Simulation summary

At the r2SCAN level, a zinc interstitial (Zn$_\text{i}$) in beta-Ga$_{2}$O$_{3}$ (space group C2/m) (charge state +2) shows a smallest eigenvalue of the on-site force-constant matrix of Zn of 6.3 eV/Å², an intermediate principal on-site spring constant k$_{mid}$ of zinc of 15.9 eV/Å² and a Zn self-force constant along the stiffest principal axis of 23.2 eV/Å².
According to PBEsol, a zinc interstitial (Zn$_\text{i}$) in zinc-blende GaSb (space group F$\bar{4}$3m) (zero net charge) (remark: from a small supercell, whose images affect the defect strongly; the host's gap nearly or wholly closes in this functional) has an onsite force constant Φ$_{ii}$ of the zinc atom along any direction of 3.0 eV/Å².